Computed values

At the optB88-vdW//rev-vdW-DF2 level, CCN* → C2* + N* on the Si-terminated tetragonal WSi₂(112) surface (remark: not checked against measurements) shows a reaction energy for separately adsorbed reactants and products of 0.30 eV.
According to r²SCAN+rVV10//rev-vdW-DF2, the reaction Ti(CH3)Cl3* → Ti(CH2)Cl3* + H* on N/Ti-terminated TiN(100) (remark: this method puts whole depositions too far uphill) has a reaction energy for separately adsorbed reactants and products of 0.87 eV.
According to RPBE//rev-vdW-DF2, the reaction step ScBr₃* + Al(CH₃CH(CH₂)CH₃)3* → ScBr₂* + Al(CH₃CH(CH₂)CH₃)3Br* on Al₃Sc(111) with both Al and Sc in the terminating layer (remark: this method puts whole depositions too far uphill) has a reaction energy for separately adsorbed reactants and products of 1.01 eV.
According to r²SCAN+rVV10//rev-vdW-DF2, ring opening of adsorbed cyclo[C(C)CCHCHCH] to CCHCHCHCC* on Ru(0001) (remark: not checked against measurements) has a reaction energy for separately adsorbed reactants and products of -0.51 eV.
At the rev-vdW-DF2//r²SCAN+rVV10 level, the reaction [C6H5S]* + HfCp(NMe2)3 → NMe2* + [C6H5S]Hf(C5H5)(NMe2)2 (HfCp(NMe2)3 = (cyclopentadienyl)tris(dimethylamido)hafnium) at a full inhibitor layer of benzenethiol (bound by PhSH + OH* → C6H5S* + H2O; 4.2 per nm²), less one molecule per cell, on a-HfO₂ with a surface OH coverage of 6.7 per nm² (in-plane cell area 1.19 nm²) (remark: not checked against measurements; one patch of a glass that a learned potential made) shows a reaction energy before product desorption, relative to the separated reactants of -0.55 eV and a ΔE_rxn (separated reactants → separated products) of -0.06 eV.
According to optB88-vdW//rev-vdW-DF2, Al–Cl scission on Al/Co-terminated CoAl(110) (*Al(CH₃CH(CH₂)CH₃)Cl → *Al(CH₃CH(CH₂)CH₃) + *Cl) (remark: this method puts whole depositions too far uphill) has a reaction energy for separately adsorbed reactants and products of -0.16 eV.
According to rev-vdW-DF2, CH₂CO* → CH₂C* + O* on Mo(111) (remark: not checked against measurements) has a reaction energy for separately adsorbed reactants and products of -1.15 eV.
According to optB88-vdW//rev-vdW-DF2, the reaction Al(N(CH3)2)I* → AlI* + N(CH3)2* on Al-terminated θ-CuAl2(001) (remark: this method puts whole depositions too far uphill) has a reaction energy for separately adsorbed reactants and products of 0.73 eV.
According to optB88-vdW//r²SCAN+rVV10, the reaction MeSH → CH3S* + H* (by C-H scission; MeSH = methanethiol) on bare Cu(111) (0.88 nm² cell) (remark: not checked against measurements) has a reaction energy before product desorption, relative to the separated reactants of 0.17 eV.
At the r²SCAN+rVV10//rev-vdW-DF2 level, the surface reaction SiFN(CH₃)₂* → SiN(CH₃)₂* + F* on the Si-terminated PtSi(011) surface (axes b < a < c) (remark: not checked against measurements) shows a reaction energy for separately adsorbed reactants and products of -0.20 eV.
At the rev-vdW-DF2 level, the reaction AlCl2* → AlCl* + Cl* on Al/Ni-terminated NiAl(110) (remark: this method puts whole depositions too far uphill) shows a reaction energy for separately adsorbed reactants and products of 0.41 eV.
According to RPBE//r²SCAN+rVV10, the etch step *PtF5 + *F → PtF6(g) (the Pt is an adatom, and takes F from the terrace) on Pt(111) with 0.9 F per nm² on its terrace (1.07 nm² cell) (remark: not checked against measurements; its electronic state is in doubt) has a reaction energy to the most stable adsorbed product state found of -0.21 eV.
At the rev-vdW-DF2//r²SCAN+rVV10 level, the reaction GeH2(g) → GeH2* (addition to dangling bonds; the Ge atom bridges the two sites) at the two atoms of one dimer (bare Ge and bare Ge) on Si(001)-(2×1) with all other surface sites capped by Cl (in-plane supercell area 2.36 nm²) (remark: not checked against measurements) shows a reaction energy relative to the separated reactants of -2.41 eV.
According to RPBE//rev-vdW-DF2, the reaction CH₃CCH* + O* → CH₂CCH* + OH* on the W(110) surface (remark: not checked against measurements) has a reaction energy for separately adsorbed reactants and products of 1.48 eV.
At the PBE0-D3(BJ) on r²SCAN+rVV10 geometries level, the reaction Hf-O + H2 → Hf-H + H-O of one molecule with one Hf-O bond in vitreous HfSiO₄ (site-averaged over 3 representative bonds) (remark: the same calculation in r2SCAN+rVV10 missed its lab check on reaction energies; a learned potential made the glass; the search is unsure in glasses with a metal; at some sites the attacked bond doesn't fully break) shows an energy of the product minus that of the free molecule plus the empty glass of 1.24 eV.
According to rev-vdW-DF2//r²SCAN+rVV10, the etch step Cl2(g) → Cl (near the surface, with no covalent bond to it) + Cl (on a further Si), with none of the surface's bonds parted (the first reaction of Cl2 near the Si-Ge back bond of (*Ge)SiCl3; once the site has reacted with 2 Cl2; Ge in place of three of the site's Si neighbours) on (2×1)-reconstructed Si(100) carrying one Cl on every dimer atom (1.18 nm² slab cell) (remark: not checked against measurements; includes the strain of a crowded layer; the product is barely a minimum) has a reaction energy from the separated reactants to the product of 0.99 eV.